{"compound": "Hf0.5Zr0.5O2 in the antipolar Pbca structure, dual-substituted on the cation sublattice with 9.38% Y and 9.38% V", "system": "no applied stress, one SQS realization with cell contents Hf13Zr13Y3V3O64", "method": "r²SCAN+rVV10", "effective coordination number of vanadium": 5.1, "mean bond length around V [Å]": 1.900, "effective coordination number of oxygen": 3.3, "mean bond length around O [Å]": 2.107}